DFT results

Compound  Space group  Method  Remark  Energy relative to the composition-weighted average of SrSnF6 and SrGeF6 in their Fm-3m forms [meV/atom]
F18GeSn2Sr3  No. 71  WC  doubtful: it includes the strain energy of another functional's geometry  3.041